Simulation summary

At the r2SCAN level, Ga6AlN2Sb5 [Cm] shows a formation enthalpy of -0.05 eV per atom.
At the SOGGA level, InGa2AgSc4 [#166] shows a formation enthalpy of -0.51 eV per atom.
At the LDA level, ordered Nb0.8Ta0.2C [#87] (remark: doubtful: it includes the strain energy of another functional's geometry) shows a formation enthalpy of -0.67 eV per atom.
At the r2SCAN level, BiAuO2 [#12] (remark: doubtful: it includes the strain energy of another functional's geometry) shows a formation enthalpy of -0.81 eV per atom.
At the r2SCAN level, CsBrF6 [R-3m] shows a formation enthalpy of -1.62 eV per atom.
At the PBEsol level, WPt4Ir3 [I4/mmm] shows a formation enthalpy of -0.06 eV per atom.
At the PBEsol level, MnPt4Pd3 [I4/mmm] shows a formation enthalpy of -0.17 eV per atom.
According to PBEsol, CuLuBaS2Se [#63] has a formation enthalpy of -1.67 eV per atom.
According to LDA, In6AsSb5 [#47] (remark: doubtful: it includes the strain energy of another functional's geometry) has a formation enthalpy of 0.12 eV per atom.
At the RPA@r2SCAN level, Ni2Ge [#194] shows a formation enthalpy of -0.23 eV per atom. Experimentally, Ni2Ge (Pnma) has a formation enthalpy of -110.1 kJ/mol.
At the RPA@r2SCAN level, PdIr5 [#123] shows a formation enthalpy of 0.02 eV per atom.
According to SOGGA, SnTa2Se4 [#44] has a formation enthalpy of -0.73 eV per atom.